First-principles data

Formula, Space group, Case, Theory, Result
WC-type ZrTe, -, "Ti-on-Zr substitution (Ti_Zr), 1-in-18 replacement", PET-OMAD-S (machine-learned potential), ΔE_sub 0.62 eV
Ti4CrCN4, No. 166, "neutral N antisite on the C site (N_C), 40 atoms/cell", r²SCAN, average outward movement of the atoms coordinating the defect site 0.009 Å; maximum displacement of a host atom from its unrelaxed position 0.023 Å
BaMnF6, No. 166, -, SOGGA11, largest local magnetic moment (spin contribution) 2.670 μ_B
CdSn5O6, No. 1, "Pb-on-Sn substitution (Pb_Sn) (site 3 of 5), 1-in-15 replacement", HSE06+D3(BJ), calculated largest energy gap near the Fermi level 0.944 eV; calculated energy of the lowest unoccupied state relative to the highest occupied state 0.944 eV
NH4At, P-43m, -, SG4, direction-averaged optical dielectric constant 3.957; directionally averaged long-wavelength refractive index 1.989; linear birefringence (e-ray index minus o-ray index) 0.000
CrAl2, I41/amd, "(001) surface, 17.3 Å film", optB86b-vdW, net magnetization 0.85 μB per atom
KNaGdTaO5, P4/nmm, -, r²SCAN, volume 14.6 A^3/atom
FeOBr, No. 13, -, SOGGA11, largest local magnetic moment (spin contribution) 3.633 μ_B
AgZnGaS3, Cm, "(010) surface, 3.8 Å film", LDA, calculated Eg 2.17 eV
Ti2Nb4CN5, P1, "P substituting for N (site 1 of 5), 1 in 15", HSE, density of states within about 0.4 eV of the Fermi energy 0.317 states/eV per atom
MgCdSSe, No. 156, "As-on-S substitution (As_S) (site 3 of 3), 1-in-9 replacement", MACE-MPA-0+D3(BJ) (machine-learned potential), ΔE_sub 2.38 eV
CrZrTaC3, Imm2, "N substituting for C (site 1 of 3), 1 in 15", GGA-PBEsol, density of states within about 0.4 eV of the Fermi energy 0.465 states/eV per atom; spin polarization around the Fermi energy 36.33 %; net μ_spin per cell 9.829 μ_B